First-principles data

Crystal; Space group; System; Functional; ρ [g/cm³]; Average distance from each atom to its closest neighbor [angstrom]; Minimum first-shell distance around Sb [angstrom]; Distance from antimony to the furthest atom in its first coordination sphere [angstrom]; Volumetric change [%]
C2H4Sb4; No. 9; at a pressure of 1.5 GPa; r²SCAN+D3(BJ); 5.116; 1.673; 1.802; 3.061; -16.23